formula, symmetry, theory, free-carrier plasma frequency [eV], rms electron group velocity at EF [×10⁵ m/s], ρ0 × λ [×10⁻¹⁶ Ω m²], lowest plasma frequency ωp [eV], plasma frequency along the direction where it is highest [eV], electrical resistivity times electron mean free path (ρ·λ) for transport along the best axis [×10⁻¹⁶ Ω m²]
orthorhombic Au₄CaSi, "Cmcm, no. 63", r2SCAN, 4.68, 6.77, 16.5, 3.55, 5.32, 12.6
tetragonal BiPt₂La₅, "I4/mcm, no. 140", r2SCAN, 2.14, 2.54, 30.0, 1.72, 2.32, 26.6
tetragonal Sr₄Ba₂Sb₃O₂, "I4/mmm, no. 139", r2SCAN+rVV10, 1.71, 2.74, 50.5, 0.64, 2.04, 35.4
tetragonal RuNi₂Y₃, "P4/mmm, no. 123", r2SCAN, 4.38, 5.26, 14.4, 3.78, 5.39, 10.3
Ca5Au6In, Immm, r2SCAN, 4.03, 5.11, 17.3, 3.53, 4.83, 12.6
LuB2C2, P4/mbm, r2SCAN, 5.22, 8.02, 15.8, 5.01, 5.33, 15.5
SmCo2In, Pmma, r2SCAN, 2.45, 2.67, 24.0, 1.89, 2.93, 18.3
monoclinic In₅Ni₂Sc₄, "P2/m, no. 10", r2SCAN, 4.12, 4.84, 15.6, 2.86, 5.71, 8.51